Simulation summary

Calculations on the reaction CH3CC* → CH2CC* + H* on Al-terminated NiAl(100) with rev-vdW-DF2 (remark: not checked against measurements) yield a reaction energy for separately adsorbed reactants and products of -0.27 eV.